Calculated properties

compound	case	functional	remark	Mo 3d5/2 core-level binding energy relative to E<sub>F</sub> (calibrated against one experimental peak) [eV]	Mo 3d5/2 relative binding energy (substrate line set to zero) [eV]
adsorbate-free Mo (110) facet	Mo atom (in ClMoO2; bonded to 2 O and Cl, and to 3 Mo of the surface) of reacted MoO2Cl2 (split into ClMo (on Mo), 2 × O (on Mo) and Cl (on Mo)), 0.89 nm⁻² coverage	RPBE ΔSCF on r2SCAN+rVV10 geometries	its lab check passed, but had no case like this; other products may be lower; less sure for a transition metal in a compound	227.77	-0.13